First-principles data

Crystal & Space group & Case & Method & Remark & max. power factor/τ (T = 300 K) [×10¹⁰ W/(m K² s)] & max. power factor/τ (T = 600 K) [×10¹⁰ W/(m K² s)] & max. power factor/τ (T = 900 K) [×10¹⁰ W/(m K² s)] \\
\hline
RbVO2(IO3)2 & P-1 & electrons & r2SCAN+SOC & The electrons are so heavy that they may hop rather than move in bands, which the calculation assumes & 5.4 & 5.6 & 5.0 \\